First-principles data

NbVO5 [Cm] | DFT (r2SCAN) | ΔEf: -2.65 eV atom⁻¹
trigonal Li2SrTe2 [P-3m1] | DFT (PBE) | ΔEf: -1.33 eV atom⁻¹
orthorhombic LiHS (lithium bisulfide) [Fdd2] | DFT (r2SCAN) | ΔEf: -0.83 eV atom⁻¹; vs measured: LiHS (phase not stated): formation enthalpy -0.8789 eV/atom
tetragonal LiScO2 (lithium scandium oxide) [I41/amd] | hybrid DFT (HSE06) | ΔEf: -3.13 eV atom⁻¹
orthorhombic Cs3NiO2(O2)2 [Imma] | r²SCAN+U | ΔEf: -1.10 eV atom⁻¹
orthorhombic SeO2 (selenious anhydride) [Ama2] | r²SCAN+rVV10 | ΔEf: -0.75 eV atom⁻¹; vs measured: SeO2 (P42/mbc): formation enthalpy -0.77853 eV/atom (298 K)
monoclinic MgMnS2 [C2/c] | DFT (r2SCAN) | ΔEf: -1.35 eV atom⁻¹
monoclinic LiYZrO4 [P2/c] | DFT (r2SCAN) | ΔEf: -3.44 eV atom⁻¹
rhombohedral CsNO3 (caesium nitrate) [R-3m], non-spin-polarized | r²SCAN+rVV10 | ΔEf: -1.09 eV atom⁻¹; vs measured: CsNO3 (P31): formation enthalpy -118.11 kcal/mol (298 K)
Mn2Se3 [R3m] | DFT (r2SCAN) | ΔEf: -0.72 eV atom⁻¹
orthorhombic BaNiF4 (barium nickel tetrafluoride) [Cmc21] | r²SCAN+U | ΔEf: -3.27 eV atom⁻¹
orthorhombic K2Au3Tl [Pmma] | DFT (PBE) | ΔEf: -0.29 eV atom⁻¹
rhombohedral Sr2HfSnN4 [R-3m] | DFT (r2SCAN) | ΔEf: -1.00 eV atom⁻¹
CsTcH8 [Cc] | DFT (r2SCAN) | ΔEf: -0.13 eV atom⁻¹
monoclinic Tm4MgS7 [Cm] | DFT (r2SCAN) | ΔEf: -2.26 eV atom⁻¹
tetragonal CsRbPa2Se6 [P4/mmm] | DFT (r2SCAN) | ΔEf: -1.64 eV atom⁻¹